Simulation summary

When MnBeSiO$_{4}$ in I$\bar{4}$, tetragonal is calculated with r2SCAN+U, the max. atomic moment is 4.19 μB, the magnetisation μ$_{0M}$ is 0.00 T and the energy advantage of parallel spin alignment over the best alternative arrangement is -6 meV per magnetic atom.